Computed values

Within DD-PBE0 on HSE06 geometries, the (N_O–N_O) defect complex in m-hafnium dioxide (charge +2, spin 1, on the O site with 3 Hf at a mean 2.08 Å and the O site with 3 Hf at a mean 2.08 Å, about C1 symmetry, nucleus: O with 4 Hf at 2.12 to 2.33 Å, 2.85 Å from the atom with the most spin) is found to have an a_iso(¹⁷O) of -1.80 MHz, a ¹⁷O anisotropic HFCC A_aniso (A∥ = A_iso + 2A_aniso) of -1.15 MHz, a CQ(¹⁷O) of -0.45 MHz and a net spin within the atom's Voronoi cell of 0.017 electrons. Within HSE06 (relaxed in HSE06), N_O in a-InGaZnO4 (cooling rate 270 K/ps) (at an O site originally bonded to Zn at 1.87 Å, Zn at 1.98 Å, In at 2.08 Å, In at 2.22 Å) (remark: a learned potential made the glass; not checked against measurements, and a related check on crystals missed; one site in one model; includes a lasting rearrangement of the glass) is found to have a correlation energy U of -0.61 eV. Within transition-state theory on rev-vdW-DF2//r2SCAN+rVV10, MoO2Cl2 adsorbed on a full inhibitor layer of trimethoxy(propyl)silane (bound by Si(nPr)(OMe)3 → SiC6H15O3* + ½ H2; 1.9 per nm²) on bare Ru(0001) (1.57 nm² cell) (remark: not checked against measurements; it binds more strongly between the inhibitors; the adsorbed precursor is ionized, so this holds only at about one per cell; with estimated vibrations) is found to have an Arrhenius Ea for molecular desorption at 400 °C of 0.66 eV, a log10 of the molecular desorption rate constant in s⁻¹ at 250 °C of 10.0, a log10 of the molecular desorption rate constant in s⁻¹ at 400 °C of 11.5 and a log10 of the molecular desorption rate constant in s⁻¹ at 550 °C of 12.4. Within PBEsol, tetragonal Hf0.5Zr0.5O2:Lu,Ta (P42/nmc, 12.5% Lu and 12.5% Ta relative to all cations) (stress-free, one quasi-random Hf12Zr12Lu4Ta4O64 cell) (remark: the same calculation in r2SCAN+rVV10 missed its lab check) is found to have a relative energy with respect to the ferroelectric Pca2_1 phase of 21.3 meV per formula unit. Si3H8* dissociation to SiH3SiH2SiH2* and H* on Mo/Si-terminated t-MoSi2(110) was studied in harmonic transition-state theory on RPBE//rev-vdW-DF2 (remark: it probably has a faster way to split), where its log10 of the reactive sticking coefficient at 300 °C equals 0.0. AlMe2(OiPr) adsorbed on Mo(110), with half a layer of O in threefold hollows (2×1) (coverage 0.89 per nm², intact) was studied in vdW-DF2 (remark: not checked against measurements; counts from the monomer, though the vapour can be largely dimers; at best metastable, as a reacted form is lower in r2SCAN+rVV10), where its adsorbate binding energy Eb (more negative = stronger binding) equals -1.80 eV. The reaction O-Hf(C5H5)(NMe2)2* + NH3 → O-Hf(NH2)(NMe2)2* + CpH (co-reactant's ligand exchange; following O-H* + HfCp(NMe2)3 → O-Hf(C5H5)(NMe2)2* + HNMe2; the grafted Hf is bonded to one O of the surface) on hydroxylated α-cristobalite SiO2(101) with 4.9 single silanols per nm² (1.63 nm² cell) was studied in ωB97M-V//r2SCAN+rVV10 (remark: r2SCAN+rVV10 missed its lab check on barriers; a barrierless path may exist; a higher saddle may lie on the way), where its Ea from the adsorbed state equals 1.78 eV, its ETS relative to separated reactants equals 1.12 eV, its ΔE‡_rev (adsorbed products) equals 0.68 eV and its maximum uphill energy along the full pathway through desorption, from any state to any later one equals 1.78 eV. Within PBEsol on HSE06 geometries, the (C_Si–C_Si) defect complex in β-trisilicon tetranitride (charge -1, spin 1/2, about C1 symmetry, nucleus: C with 3 N at 1.45 to 1.47 Å, part of the defect and with the most spin) (remark: this charge is never the stable one) is found to have a ¹³C isotropic hyperfine parameter a_iso of 196 MHz, a dipolar ¹³C hyperfine coupling constant T (A∥ = a_iso + 2T) of 63.5 MHz and a net spin within the atom's Voronoi cell of 0.560 electrons. Within HSE06 (relaxed in HSE06), a-In-Ga-Zn-O (In:Ga:Zn = 1:3:6) containing an H_i defect (154-atom sample no. 4, Fermi level at the conduction band minimum, against ½H2) (remark: a learned potential made the glass; not checked against measurements) is found to have a site-minimum formation energy, charge +1 of -0.68 eV and a formation energy at the energetically preferred site for net charge -1, taking only the hydride form for the -1 state of -0.38 eV. the gas-phase ligand exchange WH2Cp2 + Al(CH3)2Cl → WHCp2Cl + AlH(CH3)2 was studied in transition-state theory with Eckart tunneling on r2SCAN-D4//ωB97X-D3(BJ) (remark: not checked against measurements), where its log10 k_HPL at 100 °C (k in cm³/molecule/s) equals -29.7, its log10 k_HPL at 200 °C (k in cm³/molecule/s) equals -26.8, its log10 k_HPL at 300 °C (k in cm³/molecule/s) equals -24.8 and its log10 k_HPL at 400 °C (k in cm³/molecule/s) equals -23.4. A surface Al atom (bonded to 3 N, and to F of the adsorbate; 0.1 Å above the adsorbate-free surface's top heavy atom; Al-N 1.88 to 1.95 Å, Al-adsorbate F 1.66 Å; one of 2 alike) beside reacted WF6 (split into F4W (on Al and N) and 2 × F (on Al)) on clean (10-10)-oriented AlN surface (coverage 1.08 per nm²) was studied in PBEsol ΔSCF on r2SCAN+rVV10 geometries (remark: its lab check passed, but had no case like this; other products may be lower), where its binding energy offset of the aluminum 2p3/2 photoemission peak from the substrate's own peak equals 0.57 eV. the aqueous equilibrium [MoO2(O2)(H2O)2] + H2O2 ⇌ [MoO(O2)2(H2O)2] + H2O (ligand, in any protonation state: peroxide) was studied in ωB97M-V/SMD//B3LYP-D4 with 12 explicit outer waters (remark: not checked against measurements, and ωB97M-V/SMD's mean absolute error on binding constants is 1.8 log units), where its logarithm of the equilibrium constant (log_10 K) at 25 °C equals 5.6 and its standard Gibbs free energy change for the reaction at 25 °C equals -32.2 kJ mol⁻¹.